DFT results

According to GGA-PBEsol, SrHf7C8 (P4/mmm) (far pair) has a N(E) within ~0.4 eV of EF of 0.278 states/eV per atom.